## ordered Sn0.125Ge0.875 [P6_3mc, hexagonal]
r2SCAN results
formation energy: 0.04 eV atom⁻¹

## W5Ta2 [C2/m, monoclinic]
r2SCAN results
theoretical density: 18.53 g/cc
decomposition energy (negative if stable): 13 meV per atom
cohesive energy per atom: 8.06 eV atom⁻¹
density of states at the Fermi energy: 0.40 per eV per atom

## Al2Mg2GeTe3 [P2_1, monoclinic], carriers: holes
HSE06 results
minimum effective mass of holes over all directions at the HSE06 level: 0.21 mₑ
HSE06-calculated hole mass mh along the highest-mass direction: 40.65 mₑ
assured HSE06 hole DOS effective mass: 1.32 mₑ
HSE06 hole complexity factor: 4.9
assured hole Fermi surface complexity factor (HSE06): 3.9
minimum same-k energy spacing between the topmost valence band and the next near the valence band maximum in HSE06: 0.25 eV

## Sr2Pd3H9 [P4/mmm]
r2SCAN results
formation energy: -0.38 eV atom⁻¹

## ZrGeSi [Fdd2, orthorhombic], (010) surface
r2SCAN results
WF: 3.43 eV

## La6Ga2Ge [P-62m], (10-10) surface
r2SCAN results
specific surface energy: 0.82 J/m²

## AgNdCl4 [C2/c, monoclinic]
r2SCAN+rVV10 results
remark: 4f levels left out
calculated Eg (direct): 3.76 eV

## Nb2O5 (niobium pentoxide) [P4/n, tetragonal]
r2SCAN results
magnetic moment: 0.00 μ_B/atom

## TiMnO4 [P-42_1m, tetragonal]
r2SCAN+U results
shear modulus G: 121 GPa
modulus of elasticity: 310 GPa

## Cu2Gd4O [I4/mmm, tetragonal], (102) surface
r2SCAN results
WF: 2.80 eV

## VTi3O8 [C222, orthorhombic]
r2SCAN+U results
theoretical density: 3.90 g/cc
decomposition energy (negative if stable): 109 meV per atom

## Ga3Ni3Si4 [Im-3m, cubic], H_i defect
r2SCAN results
change in total magnetization of the cell upon insertion of one H atom: 0.00 μ_B